Calculated properties

- Cu$_2$Th (P6/mmm): r²SCAN one-dimensional rms displacement of Th atoms at 298 K 0.091 Å, one-dimensional rms displacement of Cu atoms at 298 K 0.103 Å
- Ca$_3$SbBO$_3$ (P6$_3$/mmc): r²SCAN one-dimensional rms displacement of Ca atoms at 298 K 0.090 Å, one-dimensional rms displacement of Sb atoms at 298 K 0.087 Å, one-dimensional rms displacement of B atoms at 298 K 0.077 Å, one-dimensional rms displacement of O atoms at 298 K 0.098 Å
- Ga$_4$Mn$_3$LaO$_{12}$ (Im$\bar{3}$): r2SCAN+U one-dimensional rms displacement of La atoms at 298 K 0.060 Å, one-dimensional rms displacement of Mn atoms at 298 K 0.072 Å, one-dimensional rms displacement of Ga atoms at 298 K 0.058 Å, one-dimensional rms displacement of O atoms at 298 K 0.071 Å
- pseudowollastonite-type barium germanate (C2/c): r²SCAN one-dimensional rms displacement of Ba atoms at 298 K 0.092 Å, one-dimensional rms displacement of Ge atoms at 298 K 0.083 Å, one-dimensional rms displacement of O atoms at 298 K 0.108 Å
- AlLiGe (F$\bar{4}$3m): r²SCAN one-dimensional rms displacement of Li atoms at 298 K 0.120 Å, one-dimensional rms displacement of Al atoms at 298 K 0.084 Å, one-dimensional rms displacement of Ge atoms at 298 K 0.079 Å
- Y2Ni2In (Cmmm): r²SCAN one-dimensional rms displacement of Y atoms at 298 K 0.086 Å, one-dimensional rms displacement of Ni atoms at 298 K 0.095 Å, one-dimensional rms displacement of In atoms at 298 K 0.098 Å
- Ba$_3$Se$_4$I$_2$ (C2/c): r2SCAN+rVV10 one-dimensional rms displacement of Ba atoms at 298 K 0.130 Å, one-dimensional rms displacement of Se atoms at 298 K 0.129 Å, one-dimensional rms displacement of I atoms at 298 K 0.153 Å
- lithium lutetium silicate (LiLuSiO$_4$) (Pnma): r²SCAN one-dimensional rms displacement of Li atoms at 298 K 0.155 Å, one-dimensional rms displacement of Lu atoms at 298 K 0.067 Å, one-dimensional rms displacement of Si atoms at 298 K 0.068 Å, one-dimensional rms displacement of O atoms at 298 K 0.086 Å